Calculated properties

LHO (space group P2$_{1}$) by r2SCAN meta-GGA (remark: doubtful: two programs disagree under PBEsol) → E$_{form}$ -3.8 eV atom⁻¹